First-principles data

According to r2SCAN+rVV10, a free-standing (211) slab of antipolar orthorhombic (Pbca) ZrO₂ with 5 cation layers (indexed with a = 10.1 Å, b = 5.3 Å, c = 5.1 Å, clean slab biaxially strained by +1.5%) (remark: not checked against measurements; it may have no barrier to the lower form; only metastable) has a surface energy (mean of both faces, relative to the equally strained crystal) of 1.5 J/m2, an energy relative to the bulk monoclinic (P21/c) phase without strain of 490.4 meV per cation, an energy above the lowest structure found for this film of 14 meV per cation and a magnitude of the difference between its faces' vacuum levels of 0.00 eV.
According to LDA on r2SCAN+rVV10 geometries, a freestanding (101)-oriented nonpolar Pbcn Hf₀.₅Zr₀.₅O₂ thin film with a thickness of 8 cation layers (Miller indices referred to a 4.9 × 5.7 × 5.2 Å cell, alternating Hf and Zr planes, 3 H₂O adsorbed per 41 Å² cell on each surface) (remark: the same calculation in r2SCAN+rVV10 missed its lab check) has a surface energy (mean of both faces, relative to the crystal and free H2O at 0 K) of -0.4 J/m2.
At the HSE06 on r2SCAN+rVV10 geometries level, a free-standing (100) slab of antipolar orthorhombic (Pbca) HfO₂ with 6 cation layers (pristine surface, indexed using lattice parameters 10.0, 5.2 and 5.0 Å) (remark: not checked against measurements; it may have no barrier to the lower form; only metastable) shows a surface energy (mean of both faces) of 2.0 J/m2, an energy relative to the bulk monoclinic (P21/c) phase of 591.5 meV per cation and a magnitude of the difference between its faces' vacuum levels of 0.00 eV.